{"formula": "Mo", "sg": "Im-3m", "case": "cleavage through a sheet of Re on Mo sites in the (100) plane, 2.52 Re per nm² or 1 per 4 primitive cells of the plane, neutral cell, cut between atomic planes 1.58 Å apart", "xc": "RPBE on rescaled r²SCAN geometries", "remark": "the same calculation in r2SCAN missed its lab check; may be of another magnetic state", "change in the relaxed work of separation per Re atom (its segregation energy from the crystal to the new surface, negative if it embrittles) [eV]": 0.07, "relative change in the relaxed work of separation (from the pure crystal's) [%]": 0.4}
{"formula": "Al(CH3)2Cl2* → Al(CH3)2Cl* + Cl* on Al/Cu-terminated η2-CuAl(001) (axes b < c < a)", "xc": "RPBE//rev-vdW-DF2", "remark": "no saddle, as the path falls straight to the products", "energy of the proposed path's top above the adsorbed reactant [eV]": 0.14}
{"formula": "CdSe", "sg": "P63mc", "case": "Al on Cd's site at the I2 stacking fault on (0001), charge +1, relative to its site in the bulk on the polar fault's lower-energy side", "xc": "PBEsol on rescaled r²SCAN geometries (VASP)", "remark": "not checked against measurements; uncertain by about 0.01 eV from the potential step across the fault", "site energy (0.4 Å from the fault's middle towards the cation face, in cubic stacking) [eV]": 0.023, "site energy (3.1 Å from the fault's middle towards the anion face, in cubic stacking) [eV]": -0.004}
{"formula": "the aqueous oxidation of the Si-Ge bond of SiH(OH)2-GeH3 (a cluster model of SiGe) by H2O2 with F⁻", "case": "3 further explicit waters, etchant at 1 mol/L, its parts already together, multistep oxidation", "xc": "LC-ωPBE-D3(BJ)/SMD//B3LYP-D4", "remark": "this method missed its lab check; the change with temperature is unreliable; ωB97M-V's barriers for Ge and SiGe are far above those from measured etch rates", "log10 of the Eyring rate per bond in s⁻¹ (80 °C, 1 mol/L of preassociated etchant)": -1.2}
{"formula": "MgAl2O4 glass", "case": "one Kr atom, min.-energy site, 1 cell, d(center–nearest atom) = 0.26 Å in pristine glass, min. contact d(Kr···Mg) = 2.60 Å", "xc": "r²SCAN on r²SCAN+rVV10 geometries", "remark": "not checked against measurements; a learned potential made the glass; bonds of the glass change", "solution energy (from the free gas, negative if bound) [eV]": 3.09}
{"formula": "Ir(CH3NC(CH3)NCH2)(CO)2 adsorbed on Ir(111) precovered with 6.2 CN per nm²", "case": "supercell area of 1.61 nm²", "xc": "rev-vdW-DF2", "remark": "this method missed its lab check on clean surfaces; the layer rearranges into a higher form than its reference, and a lower one may exist; the search may have missed a lower arrangement of the layer", "formation energy (against Ir(s), CH4(g), NH3(g), H2O(g) and H2(g)) [eV]": 6.56}
{"formula": "reaction Rh(C2H4)2(acac)* → Rh(C2H4)(acac)* + C2H4* on Rh(211) precovered with 11.2 B per nm²", "case": "1.78 nm² cell, acac: acetylacetonate", "xc": "rev-vdW-DF2", "remark": "DFT didn't follow the whole path", "Rh-C distance in the transition state (breaking bond) [Å]": 2.10, "magnitude of the transition state's imaginary frequency (rigid slab) [cm-1]": 22, "net Bader charge on the adsorbate in the transition state [e]": -0.56, "zero-point correction to the forward barrier [eV]": -0.02}
{"formula": "one gallium atom on free-standing monolayer 1H-WS2 with oxygen in place of one sulfur of the upper face", "xc": "r²SCAN+rVV10", "remark": "this method missed its lab check", "binding energy (at its deepest site, against the free atom, positive if bound) [eV]": 1.34, "energy relative to the free atom (at the transition state for passing through) [eV]": 4.43, "energy relative to bulk Ga (at its deepest site) [eV]": 1.69, "energy relative to bulk Ga (at the transition state for passing through) [eV]": 7.46, "energy relative to an adatom on the pristine sheet (at its deepest site) [eV]": -0.38, "energy relative to an adatom on the pristine sheet (at the transition state for passing through) [eV]": 5.39}
{"formula": "4H-SiC", "sg": "P63mc", "case": "Mg on Si's site next to Sc on Si's site, 4H polytype, charge 0, spin 3/2, on the hexagonal site of Si and the quasi-cubic site of Si, about Cs symmetry, nucleus: Si with 4 C at 1.85 to 1.89 Å, 3.49 Å from the atom with the most spin, mean of 2 alike", "xc": "DD-PBE0 on HSE06 geometries", "remark": "the ground state is unsure", "net spin on the atom (in its Voronoi cell) [electrons]": 0.004}
{"formula": "WOCl4(g) + CH3CH(CH3)OH(g) → WO(CH3CH(CH3)O)Cl3(g) + HCl(g)", "xc": "transition-state theory with Eckart tunneling on ωB97M-V//ωB97X-D3(BJ)", "remark": "this method missed its lab check on rates; overstated, as the saddle lies below the reactants", "log10 of the rate constant in cm³ molecule⁻¹ s⁻¹ (100 °C, high-pressure limit)": -13.7, "log10 of the rate constant in cm³ molecule⁻¹ s⁻¹ (200 °C, high-pressure limit)": -14.0, "log10 of the rate constant in cm³ molecule⁻¹ s⁻¹ (300 °C, high-pressure limit)": -14.2, "log10 of the rate constant in cm³ molecule⁻¹ s⁻¹ (400 °C, high-pressure limit)": -14.3}
{"formula": "reaction tmeda* → CH3N(CH3)CH2CH2* + N(CH3)2* on Al-terminated Ni2Al3(10-11)", "case": "tmeda: tetramethylethylenediamine", "xc": "optB88-vdW//rev-vdW-DF2", "remark": "the same calculation in rev-vdW-DF2 missed its lab check", "activation barrier from the adsorbed reactant [eV]": 1.04, "energy of the transition state relative to the gas-phase reactant [eV]": -0.68}
{"formula": "SiHCl3 adsorbed on chlorinated rutile TiO2(110), with 2.6 terminal Cl and 2.6 bridging Cl per nm²", "case": "coverage 0.87 per nm², intact", "xc": "r²SCAN+rVV10", "deformation energy of the surface [eV]": 0.04, "deformation energy of the adsorbate [eV]": 0.01, "interaction energy of the deformed adsorbate and surface [eV]": -0.70, "nonlocal dispersion term of the adsorption energy [eV]": -0.45, "zero-point energy change on adsorption [eV]": 0.02, "highest harmonic wavenumber of the adsorbate [cm-1]": 2226}